SCAN run on LaZrBr₂ (space group R3m), (0001) in-plane biaxial strain of +1% (remark: doubtful: the average over energy may be far from the value at the Fermi level itself, and can even change the other way) finished: electronic DOS in a window of about ±0.2 eV centered on the Fermi energy = 1.044 states/eV per atom
PBE run on SrGaAl₂Si (space group P3̄m1), -1% uniaxial deformation along [11̄00] finished: electronic DOS in a window of about ±0.2 eV centered on the Fermi energy = 0.296 states/eV per atom, energy difference ΔE with respect to the unstrained lattice = 0.335 meV atom⁻¹, uniaxial stress (tension positive) = -0.521 GPa
PBEsol run on Co₅PtNi₄ (space group P3m1) finished: electronic DOS in a window of about ±0.2 eV centered on the Fermi energy = 1.048 states/eV per atom, spin polarization ratio near the Fermi energy = -68.54 %, largest single-site spin moment (m_max) = 1.760 μB
rev-vdW-DF2 run on NbWS₂Se₂ (space group P3m1) finished: electronic DOS in a window of about ±0.2 eV centered on the Fermi energy = 0.475 states/eV per atom